Computed values

Compound  Case  Method  Remark  Surface formation energy (mean of both faces, relative to the crystal and free HF and H2O at 0 K) [J m⁻²]  Excess energy over bulk rutile (P42/mnm) and free HF and H<sub>2</sub>O at 0 K [meV per cation]  Reaction energy relative to the bare film per O replaced by 2 F, consuming HF and releasing H<sub>2</sub>O (negative if favorable) [eV]  Absolute difference in E<sub>vac</sub> between the top and bottom surfaces [eV]
6-cation-layer rutile (P42/mnm) SnO<sub>2</sub>(100) slab in vacuum  each face: 2 O sites substituted by 2 F per site, 2×1 cell, 30 Å²  r²SCAN on r²SCAN+rVV10 geometries  not checked against measurements  -0.31  -98.6  -1.674  0.00